Q: What does DFT-r2SCAN give for a vacancy on the O sublattice of beta-Ga2O3 (uncharged defect on a 4-coordinated O site) (remark: a lower structure may have been missed; this charge state may not be the stable one)?
A: The d(vacancy–Ga) for the closest Ga is 1.54 angstrom, the vacancy–Ga distance (2nd nearest Ga atom) is 1.98 angstrom and the vacancy–Ga distance (3rd to 4th nearest Ga atoms) is 2.17 angstrom.

Q: What does DFT-r2SCAN give for P_Si–H_i in 4H-CSi (hexagonal Si site, spin moment 1 μB in charge state +1 and 0 μB in charge state 0, metastable in charge state +1) (remark: one charge is never the lowest (negative U); this method missed its lab check)?
A: The (+1/0) CTL above the VBM is 0.29 eV and the (+1/0) CTL below the CBM is 2.32 eV.

Task: estimate the r2SCAN on r2SCAN+rVV10 geometries result for wurtzite AlN with Sc on an Al site and O on an N site, paired, at the 180° domain wall on (10-10) (zigzag IDB*, defect charge +1 e, positions (0.333, 0.667, 0) and (0.667, 0.333, 0) in fractions of the non-polar parent unit cell, 1 defect/93 Å² of domain wall, wall constrained to stay flat while moving) (remark: not checked against measurements).
Answer: domain-wall propagation barrier in the absence of the defect, at equal wall area 3.110 eV

Task: estimate the LAK + Boltzmann transport with a constant relaxation time result for Li3Pb intermetallic (space group #225) (crystal structure from r2SCAN) (remark: the same calculation in r2SCAN missed its lab check on Hall coefficients for a constant mean free path).
Answer: normal Hall coefficient at 295 K (low field, negative for n-type conduction) 2.30 ×10⁻¹⁰ m³/C

Task: estimate the DFT-PBEsol result for a Ni_Al center in CuAl2 intermetallic (space group #140) (remark: not checked against measurements).
Answer: relative formation energy of Ni (most stable site = 0) under extreme Cu-rich conditions, at which a native defect forms at no energy cost 0.66 eV, relative formation energy of Ni (most stable site = 0) under extreme Al-rich conditions, at which a native defect forms at no energy cost 2.00 eV and E_f − E_f,min for Ni sites at mid-range chemical potentials 1.33 eV

Task: estimate the LC-ωPBE-D3(BJ)/SMD//B3LYP-D4 result for Si-N bond scission by aqueous HF in Si(OH)3-NHSiF3 (a model cluster for Si3N4) (microsolvated by 3 extra waters, 1 mol/L etchant, associative route, not the most favorable path found) (remark: this method missed its lab check; ωB97M-V's Si-N barriers are far below those from measured etch rates).
Answer: largest free energy barrier at 25 °C measured from the reactants or any preceding minimum 59.7 kJ/mol

Q: What does ωB97M-V without VV10//ωB97X-D3(BJ) give for gaseous SiH3(dmp) (name: (3-dimethylaminopropyl)silane)?
A: The dipole moment is 2.31 D.

Task: estimate the r2SCAN+rVV10 result for adsorbed ZrCl4 on a fluorinated α-Al2O3 (0001) surface carrying 15.3 bridging F atoms per nm² (molecular adsorption, coverage 0.73 nm⁻²).
Answer: surface preparation energy (distortion to the adsorption geometry) 0.00 eV, adsorbate distortion energy 0.00 eV, ΔE_int of the deformed adsorbate and slab -0.36 eV, E_ads,nl (nonlocal dispersion part of the adsorption energy) -0.29 eV, zero-point vibrational energy difference upon adsorption 0.01 eV and highest normal-mode wavenumber of the adsorbate in the harmonic approximation 425 cm-1

Task: estimate the rev-vdW-DF2//r2SCAN+rVV10 result for hexafluoroacetylacetone (enol) adsorbed on Si(111), with one H on each top Si atom (coverage 0.87 per nm², intact) (remark: not checked against measurements; at best metastable, as a reacted form is lower in r2SCAN+rVV10).
Answer: adsorption energy, negative when adsorption is favourable -0.35 eV

Q: What does rev-vdW-DF2 with HSE06 band edges give for Si on Ta's site in B-Ta2O5 (space group C2/c) (with the pure elements as reservoirs) (remark: not checked against measurements)?
A: The defect formation energy with EF halfway between the VBM and CBM is 2.94 eV and the defect charge state q (EF at midgap) is -1 e.

Q: What does a mean-field microkinetic model on RPBE//rev-vdW-DF2 (worse than guessing on published processes) give for thermal ALD of Ru on Ru(0001) from Ru(acac)3, then AlH3(N(CH3)3) (doses: 10 Pa for 2 s then 100 Pa for 10 s, with 5 s purges, acac: acetylacetonate) (remark: this model missed its lab check; the model has no sink for the precursor's carbon, so any that stays limits growth; the cycles deposit an excess of the co-reactant's metal, with solid RuAl2 favoured; the co-reactant alone keeps depositing its own metal)?
A: The net Ru gain per ALD cycle at a substrate temperature of 200 °C is 0.00 atoms/nm².

Q: What does DFT-r2SCAN give for an O atom (bonded to 2 In and 2 Zn; 3.47 Å from the defect) at an O vacancy holding one H (charge +1; as H on metal; the missing O was bonded to 1 In and 3 Zn; nearest metals Zn at 1.7 Å, In at 2.1 Å, Zn at 2.2 Å, Zn at 2.5 Å and Zn at 3.1 Å) in amorphous indium zinc oxide with an atomic In:Zn ratio of 1:3 (remark: such values missed their lab check; a learned potential made the glass)?
A: The ¹⁷O quadrupole coupling C_Q (eQV_zz/h) is -1.97 MHz and the asymmetry ηQ of the quadrupole coupling tensor is 0.59.